Within r2SCAN, a (132)-oriented surface of SnLa₂O (Cmcm) is found to have a work function of 2.8 eV. Within PBEsol, the (170) surface of VPtB3 (Cmcm) is found to have a work function of 5.2 eV. Within r2SCAN, a (0001)-oriented surface of Mg₃BaSb₃ (P6₃/mmc) is found to have a work function of 3.2 eV. Within r2SCAN, a (111̄)-oriented surface of Pd₇B₄ (C2/c) is found to have a work function of 4.5 eV. A (201)-oriented surface of Ni₄ErP₂ (P4₂/mnm) (non-spin-polarized) was studied in r2SCAN, where its work function equals 4.2 eV. A (131)-oriented surface of NiLaSi₂ (Cmcm) (non-spin-polarized) was studied in r2SCAN, where its work function equals 3.5 eV. Within r2SCAN+rVV10, a (21̄1̄3)-oriented surface of Bi₇Li₆Te₁₄ (R3̄) is found to have a work function of 5.2 eV. A (011̄8)-oriented surface of Y₃RbS₄ (R3̄m) was studied in r2SCAN+rVV10, where its work function equals 2.2 eV. Within r2SCAN, a (201)-oriented surface of In₃ZnPd₃Rh (P4/nmm) is found to have a work function of 4.5 eV. A (310)-oriented surface of Pd₅Ge₂ (C2/c) was studied in r2SCAN, where its work function equals 4.9 eV. A (114)-oriented surface of Pt₄Si (I4₁/amd) was studied in r2SCAN, where its work function equals 5.3 eV. Within r2SCAN, a (210)-oriented surface of PtMnSi (Pnma) is found to have a work function of 4.8 eV. The (112) surface of BaSnSb2 (I4/mcm) was studied in r2SCAN+rVV10, where its work function equals 3.8 eV. Within r2SCAN, a (112)-oriented surface of Pd₇Fe (I4/mmm) is found to have a work function of 4.8 eV. A (0001)-oriented surface of Bi₃Pt₂ (R3̄) was studied in r2SCAN, where its work function equals 4.2 eV. The (100) surface of NbTe4 (P4/mcc) was studied in r2SCAN+rVV10, where its work function equals 4.9 eV. Within r2SCAN, the (0001) surface of In2Zr6P3S6 (R32) is found to have a work function of 3.7 eV. A (010)-oriented surface of Sn₂GaY (Cmcm) was studied in r2SCAN, where its work function equals 4.5 eV. Within r2SCAN, a (110)-oriented surface of CuPdFe₂ (P4mm) is found to have a work function of 4.6 eV. Within r2SCAN+rVV10, a (130)-oriented surface of ThLa₂ (Immm) is found to have a work function of 3.0 eV. A (001)-oriented surface of AlRe (P4/nmm) was studied in r2SCAN, where its work function equals 2.6 eV. Within r2SCAN, a (101)-oriented surface of Ga₂W (Cmcm) is found to have a work function of 4.3 eV. A (101̄3)-oriented surface of Hf₂S (P6₃/mmc) was studied in r2SCAN+rVV10, where its work function equals 3.8 eV. Within r2SCAN, the (11-21) surface of HfNi2Zn3 (P6/mmm) (no spin) is found to have a work function of 4.3 eV. A (114)-oriented surface of Ga₂Zr (I4₁/amd) was studied in r2SCAN, where its work function equals 4.2 eV. A (0001)-oriented surface of PbZr₄O₂ (P6₃/mmc) was studied in r2SCAN, where its work function equals 4.6 eV. The (11-20) surface of Sc5Pd4Pt5ZnSn4 (P3m1) was studied in r2SCAN, where its work function equals 4.3 eV. A (101)-oriented surface of TaHfBC (Cmcm) was studied in r2SCAN, where its work function equals 3.9 eV. Within r2SCAN, a (011̄2)-oriented surface of Cu₂Ba₂Te (R3̄m) is found to have a work function of 3.1 eV. Within r2SCAN, a (211)-oriented surface of Co₈Si (I4/mmm) is found to have a work function of 4.4 eV. Within r2SCAN, a (311̄)-oriented surface of CoMnC (P2₁/c) is found to have a work function of 4.2 eV. A (101̄0)-oriented surface of CrSi₂N₄ (P6₃/mmc) was studied in r2SCAN+rVV10, where its work function equals 6.8 eV.